Simulation summary

## CsLi(NH2)2 (P6222)
an optimally tuned hybrid (PBE-based) results
tuned short-range Hartree–Fock exchange fraction: 35.0 %
spread of the Wannier function used for tuning: 1.85 Å²

## ZrGeTe3Se (Pnma)
r²SCAN+rVV10 results
E_form: -0.67 eV atom⁻¹